Simulation summary

Calculations on Sn on Ga's site next to a vacancy of As in zinc-blende GaAs (space group F-43m) (charge +1, spin 1/2, about Cs symmetry, nucleus: As with 4 Ga at 2.44 to 2.48 Å, 2.48 Å from the atom with the most spin, mean of 2 alike) with PBEsol on HSE06 geometries (remark: this charge is never the stable one; the isotropic part lacks core polarization; in a test radical the isotropic part was over 25% off the all-electron value) yield an isotropic hyperfine coupling to arsenic-75 of 112 MHz and a ⁷⁵As dipolar hyperfine coupling A_dip (A∥ = A_iso + 2A_dip) of 15.5 MHz.